In4SeS3 (space group P1); PET-OMAD-S+D3(BJ) (machine-learned potential); atomic volume: 22.0 Å³ per atom